Simulation summary

HSE run on Sr4Pd8BiSb3 (Fmm2) (remark: doubtful: it includes the strain energy of another functional's geometry) finished: formation energy referenced to the Pmmn phases of SrPd₂Bi and SrPd₂Sb = -0.773 meV per atom
BEEF-vdW run on Sr2Pd4BiSb (C2/c) (remark: doubtful: it includes the strain energy of another functional's geometry) finished: formation energy referenced to the Pmmn phases of SrPd₂Bi and SrPd₂Sb = -1.309 meV per atom